Formula	Symmetry	System	Functional	Remark	Result
Si(110), with one H on each top Si atom	-	reaction Si-H* + MoO2Cl2 → Si-MoO2Cl* + HCl, 1.25 nm² cell	rev-vdW-DF2//r²SCAN+rVV10	r2SCAN+rVV10 missed its lab check on barriers; a higher saddle may lie on the way; a spin crossing wasn't calculated; from a constrained structure, not a true saddle	activation barrier (from the adsorbed state) 0.95 eV; transition-state energy (relative to the separated reactants) 0.62 eV
bond scission of adsorbed O3 that gives O2* and O* on iridium (111)	-	-	harmonic transition-state theory on r²SCAN+rVV10//rev-vdW-DF2	the same calculation in rev-vdW-DF2 missed its lab check on barriers; it probably has a faster way to split; no saddle, as the path falls straight to the products	log10 of the forward rate constant in s⁻¹ (200 °C) 12.9; log10 of the forward rate constant in s⁻¹ (300 °C) 12.8; log10 of the forward rate constant in s⁻¹ (400 °C) 12.8; log10 of the backward rate constant in s⁻¹ (300 °C, per site at unit coverages) -6.7; log10 of the reaction probability per collision from the gas (300 °C) 0.0
α-quartz SiO2	P3221	C on O's site next to Ge on Si's site, charge -1, C1 symmetry	HSE06 at r²SCAN's lattice	-	bond length C-Si (at the defect) 1.763 Å
Ga0.75Sc0.25N:B (12.5 cat%), layered hexagonal structure with the layers fixed flat	-	stress-free, one quasi-random Ga30Sc12B6N48 cell	HSE06 on r²SCAN+rVV10 geometries	this method missed its lab check	calculated band gap (counting any defect levels) 2.9 eV
amorphous In-Ga-Zn oxide (In:Ga:Zn = 1:2:1)	-	Zn atom (neighbours O at 1.89, 2.01, 2.02, 2.07 and 2.41 Å; nearest metal Zn at 2.72 Å; 4.25 Å from the defect) at an O vacancy (charge +1; the missing O was bonded to 2 Ga and 1 Zn; nearest metals Ga at 1.6 Å, Zn at 2.6 Å, Ga at 2.7 Å, Ga at 2.9 Å and Ga at 3.1 Å)	LAK on r²SCAN geometries	not checked against measurements; a learned potential made the glass; the isotropic part lacks core polarization; this form is never the stable one in HSE06	isotropic ⁶⁷Zn hyperfine coupling 8.5 MHz; principal ⁶⁷Zn hyperfine value (smallest in size) 7.9 MHz; principal ⁶⁷Zn hyperfine value (middle in size) 8.4 MHz; principal ⁶⁷Zn hyperfine value (largest in size) 9.2 MHz
non-crystalline InGaZnO4	-	Zn atom (bonded to 4 O; to 5 O without the defect; 2.41 Å from the defect) at interstitial H (charge -1; as a hydroxyl; nearest metals Zn at 2.4 Å, Ga at 2.5 Å, Ga at 2.5 Å, In at 2.7 Å and Zn at 3.2 Å)	LAK on r²SCAN geometries	such values missed their lab check; a learned potential made the glass; metals trap two of the electrons, and in HSE06 such forms are almost never as stable as charge +1; includes a lasting rearrangement of the glass	quadrupole coupling C_Q of ⁶⁷Zn 26.2 MHz
layered hexagonal GaN co-doped with 33.3 cat% Mg and 16.7 cat% Nb, held flat	-	stress-free, one quasi-random Ga24Mg16Nb8N48 cell	r²SCAN	not checked against measurements	lattice constant a 3.471 Å; lattice constant c 4.458 Å
cubic calcium fluoride	Fm-3m	interstitial hydrogen atom (H_i), in the lowest form on its migration path	PBEsol	not checked against measurements	lowest principal value of the elastic dipole (positive if it expands the crystal) (charge +1, Fermi level at the valence band top) 1.4 eV; middle principal value of the elastic dipole (positive if it expands the crystal) (charge +1, Fermi level at the valence band top) 2.2 eV; highest principal value of the elastic dipole (positive if it expands the crystal) (charge +1, Fermi level at the valence band top) 7.6 eV
model 2 of the a-SiO2/a-InGaZnO4 interface with a nearby oxygen vacancy	-	2.9 Å into the amorphous SiO2 from interface 1, at a site bonded to 2 Si	r²SCAN	one site in one model; a metastable level in HSE06; the defect moves or rebonds away from this site; includes a wider rearrangement of the stack; not converged with the cell's size; the same calculation in HSE06 missed its lab check	transition level above valence band of amorphous InGaZnO4 (+2/+1) 1.41 eV
the gas-phase dissociation CF2=CH⁻ → CF2C + H⁻	-	parent molecule: 2,2-difluorovinyl radical	ωB97M-V//ωB97X-D3(BJ)	not checked against measurements	dissociation energy at 0 K 5.47 eV
Al-terminated Al3Ta(110) slab with one N atom substituted for Al in its uppermost atomic plane	-	N relaxes off the site	rev-vdW-DF2	-	height of N above the clean surface's top atoms -1.10 Å; displacement of N from the lattice site 1.72 Å; distance from N to the nearest Al 1.93 Å; distance from N to the nearest Ta 2.07 Å; Bader charge of N -2.32 e; largest displacement of a host atom 0.23 Å
beta-silicon nitride	-	hydrogen dopant on a nitrogen site (HN), 2c (on the threefold axis) N site, charge +2, no free-carrier scattering, 1e20 defects/cm³	PBEsol (partly with r²SCAN force constants) + T-matrix and Boltzmann transport	the same calculation in r2SCAN missed its lab check on dopants that give free carriers; the defect's scattering is probably a little low; this method makes the pure crystal's conductivity far too high; rough, as a distortion around the defect is nearly unstable	mean phonon-defect scattering rate (2 THz) 1.4 ns⁻¹; mean phonon-defect scattering rate (3 THz) 21 ns⁻¹; mean phonon-defect scattering rate (4 THz) 68 ns⁻¹; mean phonon-defect scattering rate (6 THz) 110 ns⁻¹; mean phonon-defect scattering rate (8 THz) 120 ns⁻¹; mean phonon-defect scattering rate (12 THz) 120 ns⁻¹